Calculated properties

Q: What does r²SCAN give for the hcp Ru(0001) / fluorite PtAl2(110) junction (listed bottom to top, 15:4 surface-cell match, strain ≤ 1.5%, close-packed rows parallel) (remark: this method missed its lab check; an idealized interface; a lower structure may exist)?
A: The W_adh, PtAl2 on Ru is 3.87 J/m^2.